| Formula | Symmetry | System | Theory | Result | expt. |
|---|---|---|---|---|---|
| CaAgGa3 | I-4m2 | on the lattice of CaMgGa3 | r²SCAN+SOC | DOS near EF (about ±0.2 eV) 0.335 states/eV per atom | - |
| Hf2BiN | P63/mmc, hexagonal | - | r²SCAN+SOC | DOS near EF (about ±0.2 eV) 0.397 states/eV per atom | - |
| CaNi4AsP2 | P4/mmm, tetragonal | - | HSE06 | DOS near EF (about ±0.2 eV) 0.406 states/eV per atom; G_Hill 63.47 GPa; modulus of elasticity (Hill average) 166.1 GPa; elastic constant C11 243.2 GPa; elastic constant C12 81.90 GPa; elastic constant C13 100.5 GPa | - |
| LaRu2SiAs | I4mm, tetragonal | - | HSE06 | DOS near EF (about ±0.2 eV) 0.337 states/eV per atom | - |
| Zr2S | P63/mmc | +1.5% uniaxial strain along [0001] | LDA | DOS near EF (about ±0.2 eV) 0.499 states/eV per atom; strain energy 3.346 meV per atom; stress along the uniaxial loading direction (positive for tension) 3.075 GPa | - |
| VCu | P4/nmm, tetragonal | pressure: 16 GPa | PBEsol | DOS near EF (about ±0.2 eV) 1.088 states/eV per atom; Fermi velocity averaged over the Fermi surface 2.453 10⁵ m/s | - |
| full-Heusler Co2MnGa | - | -2% (111) biaxial strain | r2SCAN | DOS near EF (about ±0.2 eV) 0.587 states/eV per atom; Fermi velocity averaged over the Fermi surface 2.305 10⁵ m/s; degree of spin polarisation around EF 29.94 %; maximum spin magnetic moment on a single atom 2.925 μB; strain energy 13.37 meV per atom; ⟨σ∥⟩ (tension positive) -9.947 GPa | unstrained Co2MnGa (L21, Fm-3m): ordered moment 3 μB (for Mn) |
| LiGaSn | Fmmm, orthorhombic | - | r2SCAN | DOS near EF (about ±0.2 eV) 0.246 states/eV per atom; isotropically averaged Drude plasma energy 3.804 eV; directionally averaged resistivity–mean free path product 25.44 10⁻¹⁶ Ω m² | - |
| HfZn3 | P63/mmc, hexagonal | - | HSE06 | DOS near EF (about ±0.2 eV) 0.362 states/eV per atom | - |
| LaPtSi | I41md, tetragonal | -1.5% (001) biaxial strain | HSE06 | DOS near EF (about ±0.2 eV) 0.453 states/eV per atom; ⟨σ∥⟩ (tension positive) -2.413 GPa | - |
| Hf2PdIr | Fm-3m | - | WC | DOS near EF (about ±0.2 eV) 0.788 states/eV per atom | - |
| MgY3C | Pm-3m, cubic | - | SCAN+rVV10 | DOS near EF (about ±0.2 eV) 1.244 states/eV per atom | - |
| MoCr7 | I4/mmm | - | r²SCAN+rVV10 | DOS near EF (about ±0.2 eV) 0.612 states/eV per atom | - |
| B2 VRu | - | - | rSCAN | DOS near EF (about ±0.2 eV) 1.549 states/eV per atom; Fermi velocity averaged over the Fermi surface 3.142 10⁵ m/s | - |
| Nb2W2C3 | R3m, rhombohedral | - | HSE06 | DOS near EF (about ±0.2 eV) 0.342 states/eV per atom | - |
| CdAu2Sn | Fm-3m, cubic | - | mBEEF | DOS near EF (about ±0.2 eV) 0.349 states/eV per atom; Fermi velocity averaged over the Fermi surface 11.62 10⁵ m/s | - |
| Ga3AlAsBi3 | Pmm2 | on the lattice of Ga3AlAsSb3 | r2SCAN | DOS near EF (about ±0.2 eV) 0.015 states/eV per atom | - |
| GeSiC | P3m1, trigonal | pressure: 1.5 GPa | LDA | DOS near EF (about ±0.2 eV) 0.180 states/eV per atom | - |
| TaNb2Mo3 | P4/mmm, tetragonal | constrained to the TaW2Mo3 lattice | TPSS | DOS near EF (about ±0.2 eV) 0.570 states/eV per atom | - |
| yttrium hypocarbide electride | - | - | HSE12s | DOS near EF (about ±0.2 eV) 0.630 states/eV per atom; Fermi velocity averaged over the Fermi surface 2.319 10⁵ m/s | - |
| GeHf3C3Sn | Amm2, orthorhombic | - | SCAN | DOS near EF (about ±0.2 eV) 0.334 states/eV per atom | - |
| L1₁-ordered PtCu | - | +3% (11-20) biaxial strain | MS1 | DOS near EF (about ±0.2 eV) 0.437 states/eV per atom; Fermi velocity averaged over the Fermi surface 7.441 10⁵ m/s; strain energy 26.66 meV per atom; ⟨σ∥⟩ (tension positive) 11.71 GPa | - |
| Pd5GaP | P4/mmm, tetragonal | - | optB88-vdW | DOS near EF (about ±0.2 eV) 0.131 states/eV per atom | - |
| V2Tl | I4/mmm | on the lattice of Nb2Tl | rSCAN | DOS near EF (about ±0.2 eV) 0.878 states/eV per atom; Fermi velocity averaged over the Fermi surface 3.065 10⁵ m/s | - |
| PtSi | Pm-3m | - | LAK | DOS near EF (about ±0.2 eV) 0.298 states/eV per atom; Fermi velocity averaged over the Fermi surface 11.14 10⁵ m/s | - |
| CuGeAsSe | R3m, rhombohedral | - | LDA | DOS near EF (about ±0.2 eV) 0.158 states/eV per atom; Fermi velocity averaged over the Fermi surface 4.476 10⁵ m/s | - |
| MgTiCuZn | F-43m, cubic | - | r2SCAN | DOS near EF (about ±0.2 eV) 0.500 states/eV per atom; Fermi velocity averaged over the Fermi surface 4.402 10⁵ m/s | - |
| CdY3N | Pm-3m | - | HSEsol | DOS near EF (about ±0.2 eV) 0.458 states/eV per atom; G_Hill 70.78 GPa; modulus of elasticity (Hill average) 168.9 GPa; elastic constant C11 181.6 GPa; elastic constant C12 47.02 GPa; elastic constant C44 73.19 GPa | - |
| ScIrGa2 | Cmcm, orthorhombic | - | LDA | DOS near EF (about ±0.2 eV) 0.591 states/eV per atom | - |
| Ca2YS3 | P-3m1, trigonal | uniaxially strained by +3% along [0001], zero transverse strain | PBEsol | DOS near EF (about ±0.2 eV) 0.218 states/eV per atom; strain energy 7.184 meV per atom; stress along the uniaxial loading direction (positive for tension) 3.528 GPa | - |
| Sc2AlHg | Fm-3m, cubic | constrained to the Sc2AlIn lattice | WC | DOS near EF (about ±0.2 eV) 0.872 states/eV per atom; Fermi velocity averaged over the Fermi surface 2.707 10⁵ m/s | - |
| ZrPd2Sn | Fm-3m | - | BEEF-vdW | DOS near EF (about ±0.2 eV) 0.451 states/eV per atom; Fermi velocity averaged over the Fermi surface 4.722 10⁵ m/s | - |